First-principles data

Ir(111) (clean), band of the antisymmetric Pt-C stretch of CH3 bonded to Pt (2 modes per cell) at the reacting site after the step Pt(MeCp)Me3 → C9H15Pt* + H* (Pt(MeCp)Me3 dissociates at a C-H bond of the ring's methyl), 1.0 nm² cell by rev-vdW-DF2 (remark: the product may have lower forms) -> bond length averaged over the stretching bonds 2.061 Å
Ni atom inserted into amorphous Ta2O5, charge +1, Fermi level at mid-gap, mean over cells' lowest sites by r2SCAN+rVV10 on r2SCAN geometries (remark: not checked against measurements; a learned potential made the glass) -> heat of solution relative to bulk Ni 0.15 eV, solution energy with a gas-phase Ni atom as reference -4.70 eV
clean (111)-oriented Cu2O surface, O atom (in C2F3O2; bonded to C, and to Cu of the surface) of reacted CF3COOH (split into C2F3O2 (on Cu) and H (on O)), coverage 0.81 per nm² by HSE06 ΔSCF on r2SCAN+rVV10 geometries (remark: its lab check passed, but had no case like this; another termination may be more stable; the surface is metastable, as it has a lower form; includes a rearrangement of the slab; other products may be lower) -> O 1s core ionization energy (relative to the vacuum level of the surface with no adsorbate, calibrated using one experimental peak) 537.26 eV, O 1s chemical shift referenced to the substrate's own O 1s line 1.59 eV
gallium nitride, Rh_i defect, charge +1, spin 1, about C3v symmetry, nucleus: Ga with 4 N at 1.92 to 2.02 Å and 1 Rh at 2.60 Å, 2.6 Å from the atom with the most spin, mean of 3 alike by r2SCAN on HSE06 geometries (remark: the isotropic part lacks core polarization; in a test radical the isotropic part was over 25% off the all-electron value) -> isotropic hf interaction constant a of ⁶⁹Ga -5.83 MHz, axial hyperfine coupling constant b of ⁶⁹Ga (with A∥ = a + 2b) -0.43 MHz
Q³ α-cristobalite SiO2(101) surface (4.9 SiOH nm⁻²), band of the umbrella of CH3 bonded to N (one mode per cell) at the reacting site before the step O-Hf(NEtMe)(OH)2* + H2O → O-Hf(OH)3* + HNEtMe (earlier: Hf(NEtMe)4 binds at O-H and loses NEtMe as HNEtMe, then H2O replaces the grafted group's NEtMe with OH, releasing HNEtMe (twice)), 1.6 nm² cell by DFT (PBEsol) (remark: not checked against measurements) -> per-cell infrared absorption intensity for light polarized normal to the surface 4.8 km/mol
reaction of SiHCl(OH)2 with H2O to form SiH(OH)3 and HCl in the gas phase by transition-state theory with Eckart tunneling on PBE0-D3(BJ)//ωB97X-D3(BJ) (remark: the same calculation in ωB97M-V missed its lab check on rates) -> log10 rate constant (cm3 molecule-1 s-1, 100 °C, high-P limit) -22.8, log10 rate constant (cm3 molecule-1 s-1, 200 °C, high-P limit) -21.0, log10 rate constant (cm3 molecule-1 s-1, 300 °C, high-P limit) -19.8, log10 rate constant (cm3 molecule-1 s-1, 400 °C, high-P limit) -19.0
rutile GeO2 [P42/mnm], La on Ge's site by r2SCAN with HSE06 band edges (remark: less sure for a partly filled d or f shell; the host's gap may be too narrow; this method missed its lab check) -> ε(0/-1) − E_v 1.17 eV, E_c − ε(0/-1) 2.59 eV
a-InGaZnO (In:Ga:Zn = 1:2:1), In atom (bonded to 6 O; 2.63 Å from the defect) at an O vacancy with one H 3.5 Å away (charge -1; as H on metal; the missing O was bonded to 1 In and 2 Ga; the metals nearest to the vacant site are In at 1.5 Å, Ga at 1.7 Å, In at 2.6 Å, Ga at 2.9 Å and Ga at 3.2 Å) by r2SCAN meta-GGA (remark: such values missed their lab check, which had only other elements; a learned potential made the glass; metals trap two of the electrons, and in HSE06 such forms are almost never as stable as charge +1; the sign means little, as η is near 1) -> C_Q(¹¹⁵In) 243 MHz, electric-field-gradient (EFG) asymmetry η 0.91
B(OH)2-OSi(OH)3 + F⁻ reaction in water (B-O cleavage, borosilicate glass cluster model), 6 further explicit waters, etchant at 1 mol/L, associative path by LC-ωPBE-D3(BJ)/SMD//B3LYP-D4 (remark: this method missed its lab check) -> G_rel of the reactant complex (RC) at 25 °C, with the infinitely separated reactants set to zero 4.5 kJ mol⁻¹, activation free energy from the separated reactants to the first transition state (B–F bond formation) at 25 °C 32.7 kJ mol⁻¹, G_rel of the intermediate (adduct, 25 °C, separated reactants as reference) -3.3 kJ mol⁻¹, Gibbs energy at 25 °C of the second transition state, where the boron–oxygen bond breaks, referenced to infinitely separated reactants 55.7 kJ mol⁻¹, ΔG_PC relative to isolated reactants (T = 25 °C) 1.0 kJ mol⁻¹
monoclinic HfO2 [P21/c], F on O's site next to Lu on Hf's site, on the O site with 3 Hf neighbours at a mean 2.08 Å, net spin 0 μB at charge 0 and 1 μB at charge -1 by HISS (remark: depends on the cell's size; such values missed their lab check) -> reorganization energy in charge state 0, from the optimized geometry of charge state -1 1.16 eV, Huang–Rhys factor on the q = 0 potential energy surface, starting from the q = -1 structure 29, ħΩ (charge 0, 0/-1 configuration coordinate) 34 meV, ħΩ (charge -1, 0/-1 configuration coordinate) 31 meV
cubic Mo3Al [Pm-3n], K_Mo defect, rich limits set by the pure elements or spontaneous vacancies, ignoring other compounds by PBEsol on r2SCAN geometries (remark: not checked against measurements) -> K impurity formation energy in the Mo-rich limit, referenced to bulk K 6.84 eV, K impurity formation energy in the Al-rich limit, referenced to bulk K 6.52 eV
a (001) superlattice of rock-salt MgO and BeO, 5 and 1 cation planes in turn, stress-free, space group P21, pseudocubic axes a ≤ b by r2SCAN+rVV10 (remark: this method missed its lab check; functionals give different space groups) -> proportion of the ionic dielectric response along a arising from the soft phonon 0.65, relative weight of the soft mode in the phonon part of the permittivity (E ∥ b) 0.62
hexagonal lanthanum oxide [P-3m1], Y_La–Hf_La complex, charge 0, spin 1/2, about C1 symmetry, nucleus: O with 1 Y at 2.23 Å and 3 La at 2.34 to 2.59 Å, part of the defect, 4.9 Å from the atom with the most spin by r2SCAN on HSE06 geometries -> Voronoi spin population of the atom 0.003 electrons
monoclinic arsenic triselenide, Au_i defect by DD-RSH-CAM (remark: a lower state may be missing; this method missed its lab check) -> minimum stable charge q_min -1 e
beta-gallium oxide [C2/m], Os_Ga defect, charge +2, spin 3/2, on the Ga site with 6 O at a mean 2.00 Å, about Cs symmetry, nucleus: O with 2 Ga at 1.90 to 2.06 Å and 1 Os at 1.92 Å, 1.92 Å from the atom with the most spin, mean of 2 alike by PBEsol on HSE06 geometries -> ¹⁷O isotropic hyperfine coupling constant -3.08 MHz, anisotropic ¹⁷O hyperfine coupling constant b (A∥ = a + 2b) -6.00 MHz, nuclear quadrupole coupling constant of ¹⁷O 4.40 MHz, Voronoi spin population of the atom 0.204 electrons
vacant oxygen site near the boundary between the Al2O3 overlayer and indium-terminated InP(001), 1.1 Å into the amorphous Al2O3 from interface 1, the upper cation-terminated (001) face of InP against Al2O3, at a site bonded to 2 Al + 1 In by HSE06 hybrid DFT (remark: one site in one model; a lower structure may be missing; this method missed its lab check; includes rebonding) -> vertical trap level above E_V of InP, charge state +2 → +1 1.54 eV, Franck-Condon shift in the final state of the +2 → +1 charge transition 0.58 eV, vertical trap level above E_V of InP, charge state +1 → +2 0.34 eV, Franck-Condon shift in the final state of the +1 → +2 charge transition 0.63 eV, mass-weighted distortion ΔQ (+2/+1) 6.4 amu^½ Å